Computed values

A lithium substitutional on copper (4-fold site) in Y2Cu3GaGe4 (space group C222) (1 in 9) was studied in optPBE-vdW, where its average DOS within approximately ±0.4 eV of the Fermi level equals 0.234 states/eV per atom.
Within HSE06, BaRuO4 (space group P21/c) is found to have an enthalpy of formation of -1.64 eV atom⁻¹.